Calculated properties

formula & case & theory & result \\
\hline
tricarbonyl(1,3-cyclohexadiene)ruthenium adsorbed on Ru(0001), with a quarter layer of O in hcp hollows (2×2) & coverage 0.99 per nm², intact & r²SCAN+rVV10 & net Bader charge on the adsorbate -1.22 e; work function change on adsorption -1.04 eV \\
CCCC/Mo(321) & - & rev-vdW-DF2 & net Bader charge on the adsorbate -2.54 e; work function change on adsorption (one adsorbate per 1.11 nm²) 0.13 eV; highest harmonic wavenumber of the adsorbate 1276 cm-1 \\